Calculated properties

H-phase Ti2AlC; phonons alone in r2SCAN, at 300 K; electronic mean free path ℓ at T = 300 K from r²SCAN, with any spin–orbit coupling correction included 15.7 nm; resistivity due to phonon scattering at 300 K, calculated with the r2SCAN functional and any correction for spin-orbit interaction 11.14 μΩ·cm
Sc2HfN3 in P-3m1, No. 164; r²SCAN; crystallographic density Dx 7.52 g/cm3; energy above the convex hull of competing phases 13 meV per atom; crystal binding energy relative to isolated atoms 6.95 eV/atom; DOS at EF 0.17 per eV per atom
K3SnTe3 in P21/c, No. 14; r2SCAN+rVV10; crystallographic density Dx 3.71 g/cm3; energy above the convex hull of competing phases -57 meV per atom; crystal binding energy relative to isolated atoms 2.95 eV/atom; vs experimental value: K3SnTe3 (monoclinic): density = 3.66 g/cm³ (X-ray density)
Sm4N2S3 in C2/m, No. 12; r²SCAN; bulk modulus 79 GPa